Simulation summary

We ran r²SCAN on amorphous InGaZnO4 with one O atom replaced by F (O site originally coordinated by Zn (1.91 Å) and three In (2.09, 2.18 and 2.27 Å)) (remark: a learned potential made the glass; not checked against measurements; one site in one model) and found that its reaction energy of filling the O vacancy (negative if favourable) (from ½F2, charge 0 when empty and +1 when filled, Fermi level at the conduction band minimum) is -4.33 eV and its reaction energy of filling the O vacancy (negative if favourable) (from ½F2, charge +2 when empty and +1 when filled, Fermi level at the conduction band minimum) is -5.17 eV.